Computed values

Formula & Symmetry & System & Method & Remark & Result \\
\hline
AlN & - & H in an interstitial position (H$_\text{i}$), defect charge -1, concentration 1e20 cm⁻³, carrier-phonon scattering not included & HSE06 (partly with r²SCAN force constants) + T-matrix and Boltzmann transport & the same calculation in r2SCAN missed its lab check on dopants that give free carriers; the defect's scattering is probably a little low & lattice thermal conductivity at 300 K (perpendicular to c) 266 W/(m K); lattice thermal conductivity at 300 K (along c) 254 W/(m K) \\
ZnInGaO$_4$ & R3m & Y replacing In (YIn), ordered structure, neutral defects, concentration 1 × 10²⁰ cm⁻³, directionally averaged & HSE06 (partly with r²SCAN force constants) + T-matrix and Boltzmann transport & the same calculation in r2SCAN missed its lab check; the real, disordered material conducts heat much less well & lattice thermal conductivity at 300 K (free paths limited by boundaries to 20 nm) 5.77 W/(m K); lattice thermal conductivity at 300 K (free paths limited by boundaries to 100 nm) 10.4 W/(m K); lattice thermal conductivity at 300 K (free paths limited by boundaries to 1000 nm) 17.7 W/(m K) \\